{"compound": "Ge–H bond cleavage in GeH3-H by HF in aqueous solution", "system": "with 3 extra water molecules treated explicitly, 1 mol L⁻¹ etchant, direct pathway involving no adduct", "method": "ωB97M-V/C-PCM//B3LYP-D4", "remark": "this method missed its lab check", "G_rel of the reactant complex (RC) at 25 °C, with the infinitely separated reactants set to zero [kJ/mol]": 34.1, "transition-state Gibbs energy with respect to the separated reactants at 25 °C (Ge-F bond forming, Ge-H bond breaking, 4 hydrogen transfers) [kJ/mol]": 149.4, "relative Gibbs energy of the post-reaction complex (25 °C, separated reactants as zero) [kJ/mol]": 17.1}
{"compound": "bare a-InGaZnO4", "system": "intact adsorbed Si(OEt)4, surface coverage 0.86 nm⁻²", "method": "r²SCAN on r²SCAN+rVV10 geometries", "remark": "one small patch, and a learned potential made the glass; at best metastable, as a reacted form is lower", "ΔE_vac (adsorbate-covered minus adsorbate-free surface) [eV]": -1.08}
{"compound": "amorphous In-Ga-Zn oxide (In:Ga:Zn = 4:2:3)", "system": "O atom (bonded to 2 In and 1 Zn; 3.29 Å from the defect) at an O vacancy (charge +2; the missing O was bonded to 1 In, 1 Ga and 1 Zn; nearest metals Zn at 2.2 Å, In at 2.2 Å, Ga at 2.3 Å, Zn at 3.3 Å and In at 3.4 Å)", "method": "LAK on r²SCAN geometries", "remark": "such values missed their lab check; a learned potential made the glass", "C_Q(¹⁷O) [MHz]": 4.48}
{"compound": "Ti on an outer site of S in free-standing monolayer TiS3", "method": "r²SCAN+rVV10", "remark": "depends on the cell's size; such values missed their lab check", "(-1/0) level relative to the valence band maximum [eV]": 0.68, "(-1/0) level's depth below the conduction band minimum [eV]": -0.16, "ε(0/-1) vs. vacuum [eV]": -4.91}
{"compound": "heavily tin-doped β-Ga2O3 (C2/m) with dopants occupying 8.33% of the gallium sites (3.2×10²¹ atoms/cm³)", "system": "periodically repeated neutral dopants, site with 6 O neighbors and point symmetry m, r2SCAN lattice constants of the pristine host, no SOC", "method": "r²SCAN", "remark": "not checked against measurements", "VBM shift upon doping, with host-core alignment [eV]": -0.128, "valence-band-edge spectral weight after doping [%]": 95, "Sn contribution to the valence band maximum [%]": 0.2, "CBM shift upon doping, with host-core alignment [eV]": -0.278, "Bloch character retained by the conduction band edge [%]": 98, "atom-projected weight of Sn at the conduction band edge EC [%]": 9.2}
{"compound": "crystalline Ta4Cl16F4", "system": "molecular crystal, sp. gr. I-4, Z(primitive) = 1", "method": "rev-vdW-DF2", "mass per unit volume [g/cm^3]": 3.568, "lattice constant a [Å]": 12.574, "lattice constant c [Å]": 8.048, "lowest optical phonon frequency ω_opt(Γ) [cm-1]": 27}
{"compound": "aqueous half-reaction [MoOF4(H2O)] + e⁻ ⇌ [MoOF4(H2O)]⁻", "method": "PBE0-D3(BJ)/SMD//B3LYP-D4 with no outer waters and a literature proton hydration energy", "remark": "the same calculation in ωB97M-V/SMD missed its lab check; the method's mean absolute error on like measurements is 0.38 V", "E°_red (vs. SHE) [V]": 0.92}
{"compound": "gas-phase ion-pair formation e⁻ + Nb(NEt2)2 → Nb(NEt2)⁻ + NEt2⁺ (rearranged) + e⁻", "method": "r²SCAN-D4//ωB97X-D3(BJ)", "remark": "not checked against measurements", "reaction threshold energy from thermochemistry at 0 K [eV]": 8.39}
{"compound": "hexagonal GaN", "space_group": "P63mc", "system": "F_i at the mixed-type threading dislocation (b = a+c), slip vector 1/3⟨11-23⟩, slip plane (1-100), line sense [0001], minimum-energy core found, single defect in a cell 10.4 Å long along the line", "method": "HSE06 on r²SCAN geometries", "remark": "not checked against measurements", "lowest-formation-energy charge state in the dislocation core, EF at midgap [e]": 0.00, "thermodynamically stable defect charge state in bulk, midgap Fermi level [e]": -1, "Fermi level above the bulk VBM at which the defect at the core changes between charge states +2 and 0 [eV]": 1.51, "Fermi level above the bulk VBM at which the defect at the core changes between charge states 0 and -1 [eV]": 1.75, "bulk defect level (+3/+2) above Ev [eV]": 0.51, "bulk defect level (+2/-1) above Ev [eV]": 0.94}
{"compound": "fluorinated monoclinic HfO2(001), with 7.6 bridging F per nm²", "system": "recoil ejection of Hf from the surface, kick along the outward normal to the Hf atom, which has 4 Hf-O and 2 Hf-F bonds to the surface and lies 1.13 Å below the highest atom, 1.06 nm² cell at 0 K, one trajectory after a recoil of 17.35 eV", "method": "r²SCAN molecular dynamics", "remark": "may be off, as the trajectory didn't conserve energy well", "E⊥(Hf) at t = 138.08 fs [eV]": 1.65, "E⊥(Hf) at t = 181.38 fs [eV]": 1.57, "E⊥(Hf) at t = 225.27 fs [eV]": 0.90, "E⊥(Hf) at t = 278.78 fs [eV]": 0.78, "E⊥(Hf) at t = 330.17 fs [eV]": 1.41, "E⊥(Hf) at t = 371.67 fs [eV]": 1.46}
{"compound": "W in place of one Si atom in the top plane of the Mo/Si-terminated tetragonal MoSi2(110) surface", "method": "rev-vdW-DF2", "vertical position of W above the clean surface's outermost atoms [Å]": 0.13, "off-site relaxation distance of tungsten [Å]": 0.13, "W–Si nearest-neighbour distance [Å]": 2.57, "W–Mo nearest-neighbour distance [Å]": 2.64, "net Bader charge of W [e]": 0.24, "max. host atom displacement [Å]": 0.15}
{"compound": "layer of Al adatoms on the Al/Ni-terminated (110) surface of NiAl", "system": "in-plane cell area 0.94 nm²", "method": "rev-vdW-DF2", "remark": "at best metastable in rev-vdW-DF2", "Φ at 14.9 adsorbates per nm² [eV]": 4.08}
{"compound": "OH- and H-passivated Si(100)-2×1 (one of each per dimer, OH lining one side of the row and H the other)", "system": "O atom (in C2HF3O2; bonded to C, and to Si of the surface) of reacted CF3COOH (inserted into a surface Si-Si bond), surface coverage 0.85 nm⁻²", "method": "r²SCAN ΔSCF on r²SCAN+rVV10 geometries", "remark": "other products may be lower", "O 1s core-electron binding energy (CEBE) from the adsorbate-free substrate's vacuum level on a scale anchored to one measured line [eV]": 536.58}
{"compound": "hydrogenated a-Si containing 10 atomic percent hydrogen (represented by H12Si108)", "system": "reaction Si-Si + NH3 → Si-NH2 + H-Si of one molecule with one Si-Si bond, at a 2.33 Å bond chosen as representative, where the Si under attack is bound to 4 Si and the departing Si to 4 Si, the latter's back bonds at 98°, 99° and 102° to the bond", "method": "r²SCAN on r²SCAN+rVV10 geometries", "remark": "not checked against measurements; a learned potential made the glass; some cells of the glass have a lower form", "pre-reaction complex (PRC) formation energy from the free gas molecule and the empty glass host [eV]": 0.12}
{"compound": "solid-phase In(acac)3 (acac = acetylacetonate)", "system": "molecular solid, space group: P21/c, formula units per primitive cell: 4, packing: hypothetical, from the Cr analog", "method": "rev-vdW-DF2", "remark": "this method missed its lab check on differences between like compounds; probably too high, as the crystal has no thermal expansion or disorder; a very soft mode may overstate the entropy and pressure", "Δ_subS at 298 K and 1 bar [J/(mol K)]": 303}
{"compound": "cubic Cu", "space_group": "Fm-3m", "system": "palladium substitutional, 108 atoms in the defect-free supercell", "method": "r²SCAN", "Pd Bader charge [e]": -0.41, "d_min(Pd-Cu) [Å]": 2.57, "Pd off-site displacement [Å]": 0.00, "nearest-neighbour coordination of palladium": 12, "V_rel [Å^3]": 4.3, "one-third of the trace of the elastic dipole tensor [eV]": 4.3}